SiWO5 (space group I4mm) (at 20 GPa) was studied in HSE06@PBE, where its calculated smallest direct gap equals 3.940 eV.
Within DFT-PBEsol, a 2D sheet of SnO (remark: doubtful: it relaxed to a cell whose proportions differ from the given one's by over 8%) is found to have a calculated smallest direct gap of 2.740 eV.
SnGe2Si3N8 (space group C2) (-2% biaxial strain in the (001) plane) was studied in HSE06@PBE, where its calculated smallest direct gap equals 3.893 eV.
When BaTiO3 (P4mm) is measured, the smallest direct gap is 3.05 eV (298 K, optical absorption). Within GW (G0W0@LDA), rhombohedral BaTiO3 (space group R3m) is found to have a calculated smallest direct gap of 4.170 eV.